{"compound": "TaCo₂Cu", "space_group": "Immm, No. 71", "method": "GGA-PBEsol", "cell parameter a [angstrom]": 4.069, "lattice constant b [angstrom]": 4.073, "cell parameter along the c axis [angstrom]": 5.801, "mass density [g/cm^3]": 12.52, "⟨d_NN⟩ [angstrom]": 2.499, "mean nearest-neighbour (NN) distance of tantalum for a coordination number of 8 [angstrom]": 2.499}
{"compound": "Mg₂HgZnS₄", "space_group": "P3m1, No. 156", "method": "r²SCAN", "remark": "without LO-TO splitting", "maximum zone-center phonon frequency (no LO-TO splitting) [cm⁻¹]": 385}